DFT results

rhombohedral TaBSe (R$\bar{3}$m, No. 166) by r2SCAN+rVV10 => mean Ta Bader volume 12.1 Å^3, mean B Bader volume 8.8 Å^3, mean Se Bader volume 24.2 Å^3
orthorhombic Sr$_{2}$Cu$_{3}$O$_{5}$ (Immm, No. 71) by r²SCAN => mean Sr Bader volume 15.4 Å^3, mean Cu Bader volume 10.6 Å^3, mean O Bader volume 12.2 Å^3